Simulation summary

With PBEsol, we obtain for Ir2TaMg (space group #123) a frequency of the lowest Γ-point optical mode (negative values denote imaginary frequencies) of 117.2 1/cm, a reflectance (589 nm) of 50.92 % and an index of refraction at 193 nm of 1.404.
Calculations on Al3ScC3 (space group #194) with PET-OMat-S (machine-learned potential) yield a frequency of the lowest Γ-point optical mode (negative values denote imaginary frequencies) of 66.54 1/cm.
With SevenNet-0 (machine-learned potential), we obtain for Pd2Ni2Fe7Re3 (space group #99) (remark: doubtful: it relaxed to a cell whose proportions differ from the given one's by over 8%) a frequency of the lowest Γ-point optical mode (negative values denote imaginary frequencies) of 33.76 1/cm.
With PBEsol, we obtain for Ir8Fe (space group I4/mmm) a frequency of the lowest Γ-point optical mode (negative values denote imaginary frequencies) of 119.2 1/cm.
Calculations on CsClF2 (space group #166) with PET-MAD-S 1.6 (machine-learned potential) yield a frequency of the lowest Γ-point optical mode (negative values denote imaginary frequencies) of 45.34 1/cm.
With PET-OMat-S (machine-learned potential), we obtain for Ti2NbPt3 (space group Amm2) a frequency of the lowest Γ-point optical mode (negative values denote imaginary frequencies) of -45.62 1/cm.
Calculations on PdCo3Pt (space group #44) with MACE-MPA-0 (machine-learned potential) yield a frequency of the lowest Γ-point optical mode (negative values denote imaginary frequencies) of 83.70 1/cm.
With PBEsol, we obtain for potarite (PdHg) (space group P4/mmm) (+3% shear strain between [100] and [001]) a frequency of the lowest Γ-point optical mode (negative values denote imaginary frequencies) of 122.1 1/cm.
Calculations on AgCo2Ta2 (space group #127) with PET-OMat-S (machine-learned potential) yield a frequency of the lowest Γ-point optical mode (negative values denote imaginary frequencies) of 77.00 1/cm.
Calculations on BiAl2SbO8 (space group #71) with MACE-MPA-0 (machine-learned potential) yield a frequency of the lowest Γ-point optical mode (negative values denote imaginary frequencies) of 82.45 1/cm.
Calculations on CaPt2GeSi (space group P4/nmm) with PBEsol yield a frequency of the lowest Γ-point optical mode (negative values denote imaginary frequencies) of 53.24 1/cm.
With r²SCAN, we obtain for GeSi5 (space group #164) (+1% [0001] uniaxial strain) a frequency of the lowest Γ-point optical mode (negative values denote imaginary frequencies) of 61.19 1/cm.
With PET-MAD-S 1.6 (machine-learned potential), we obtain for TlWCl6 (space group #216) a frequency of the lowest Γ-point optical mode (negative values denote imaginary frequencies) of 16.53 1/cm.
Calculations on SnVS3Se (space group #46) with PBEsol yield a frequency of the lowest Γ-point optical mode (negative values denote imaginary frequencies) of 21.61 1/cm.
With PBEsol, we obtain for Rb2KCu3As2 (space group R-3m) a frequency of the lowest Γ-point optical mode (negative values denote imaginary frequencies) of 47.35 1/cm, a relative permittivity εr (electronic contribution, averaged over directions) of 7.411, an E_onset (α = 10 μm⁻¹) of 1.720 eV, a reflectance (589 nm) of 35.41 %, an index of refraction at 589 nm of 3.436 and a k (589 nm) of 1.264.
With PBEsol, we obtain for RhTa (space group #129) a frequency of the lowest Γ-point optical mode (negative values denote imaginary frequencies) of 119.7 1/cm.